DFT results

We ran r2SCAN+rVV10 on a neutral Se vacancy (V_Se) (next to 2 Mo and 1 Nb) in MoWNb2Se8 in Pmm2 (24-atom supercell) and found that its density of states within about 0.4 eV of the Fermi energy is 0.400 states/eV per atom.